Simulation summary

Formula, Symmetry, System, Theory, Remark, Result
gas-phase dissociative electron attachment e⁻ + Zr(vinyl)(OMe)3 → Zr(OMe)3 + C2H3⁻, -, -, B2GP-PLYP-D3(BJ)//ωB97X-D3(BJ), not checked against measurements, thermochemical threshold energy at 0 K 2.87 eV
gaseous TaCl4(OSiH3)⁻, -, "doublet, anion of: tetrachloro(siloxo)tantalum", ωB97X-D3(BJ), -, shortest Ta-Cl distance (center to ligand) 2.350 Å; longest Ta-Cl distance (center to ligand) 2.439 Å; Ta-O distance 1.893 Å; smallest Cl-Ta-Cl angle 90 degrees; largest Cl-Ta-Cl angle 179 degrees; smallest Cl-Ta-O angle 88 degrees
bixbyite In2O3, Ia-3, "Al on In's site next to C on O's site, charge +2, C1 symmetry, local vibrational mode: the 3rd highest of 7", r²SCAN, the structure may be metastable in r2SCAN, "share of the mode's kinetic energy (on an O 1.28 Å from the defect's C, the higher in share of 2 such) 0.34; share of the mode's kinetic energy (on an O 1.28 Å from the defect's C, the lower in share of 2 such) 0.33; share of the mode's kinetic energy (on the defect's C) 0.20; share of the mode's kinetic energy (on the defect's Al) 0.12"
"aqueous conversion of [Cd(C2O4)(H2O)4] (octahedral, singlet, ligand bound by 2 carboxyl O) to [Cd(C2O4)(H2O)3] (trigonal bipyramidal, singlet, ligand bound by 2 carboxyl O)", -, "balanced by liquid water; ligand, in any protonation state: oxalate", r2SCAN-D4/SMD//B3LYP-D4 with no outer waters, not checked against measurements, standard Gibbs energy change at 25 °C 8.8 kJ/mol
W(110) surface covered by half a monolayer of oxygen on triply coordinated sites in a (2×1) pattern, -, "(dimethylamino)trimethylsilane adsorbed, supercell area of 1.13 nm²", r2SCAN+rVV10, -, shortest distance from the molecule's H to the surface's W 2.93 Å; net Bader charge of the adsorbed molecule 0.07 e
m-ZrO2, -, "lanthanum substituting for zirconium, charge +1, spin 1, about C1 symmetry, nucleus: Zr with 7 O at 2.03 to 2.33 Å, 3.96 Å from the atom with the most spin", HSE06, "a lower, rearranged state exists", quadrupole coupling eQVzz/h of ⁹¹Zr 26.1 MHz; field-gradient asymmetry η 0.78; net spin on the atom (in its Voronoi cell) 0.005 electrons; net s spin on the atom (in its PAW sphere) 0.001 electrons; net p spin on the atom (in its PAW sphere) 0.002 electrons; net d spin on the atom (in its PAW sphere) 0.001 electrons
the reaction SiN* → N* + Si* on Si-terminated TaSi2(10-12), -, -, optB88-vdW//rev-vdW-DF2, not checked against measurements; the surface itself rearranges, reaction energy (each species adsorbed separately) 0.23 eV
decomposition of adsorbed Ti(CH3)(NH2)Cl3 to adsorbed Ti(NH2)Cl3 and adsorbed CH3 on N/Ti-terminated TiN(100), -, -, optB88-vdW//rev-vdW-DF2, the same calculation in rev-vdW-DF2 missed its lab check, activation barrier from the adsorbed reactant 1.04 eV
low-density a-InGaZnO4 (ρ = 4.75 g/cm³), -, "In atom (bonded to 5 O; 3.32 Å from the defect) at interstitial H (charge -1; as H on metal; nearest metals Zn at 1.7 Å, In at 2.2 Å, In at 2.2 Å, Ga at 2.9 Å and In at 3.3 Å)", r²SCAN, "such values missed their lab check, which had only other elements; a learned potential made the glass; usually not the lowest form at this charge; includes a lasting rearrangement of the glass", quadrupole coupling C_Q of ¹¹⁵In -173 MHz; field-gradient asymmetry η 0.61
BaPdAs, "P-6m2, #187", crystal structure from r2SCAN, HSE06, "without dispersion, so weakly bound layers or chains may lie too far apart", "product ρλ of resistivity and mean free path (constant mean free path, along a) 13.6 ×10⁻¹⁶ Ω m²; product ρλ of resistivity and mean free path (constant mean free path, along c) 189 ×10⁻¹⁶ Ω m²; product ρλ of resistivity and mean free path (constant mean free path, from the conductivity's mean over directions) 19.6 ×10⁻¹⁶ Ω m²"
2H-MoS2, "P63/mmc, #194", tin substituting for molybdenum, r2SCAN+rVV10, -, "distance from the Sn atom to its nearest neighbour, S (charge -1) 2.50 Å; displacement of the Sn atom from the lattice site (charge -1) 0.06 Å; distance from the Sn atom to its nearest neighbour, S (charge -2) 2.50 Å; displacement of the Sn atom from the lattice site (charge -2) 0.03 Å"
β-phase Si3N4(0001) with 6.0 OH and 6.0 NH per square nanometre and CHF3 adsorbed on it, -, "molecular adsorbate, areal density 0.67 nm⁻²", r2SCAN+rVV10, "the surface is metastable, as it has a lower form", deformation energy of the surface 0.02 eV; deformation energy of the adsorbate 0.01 eV; interaction energy of the deformed adsorbate and surface -0.39 eV; nonlocal dispersion term of the adsorption energy -0.17 eV; zero-point energy change on adsorption 0.02 eV; highest harmonic wavenumber of the adsorbate 3140 cm-1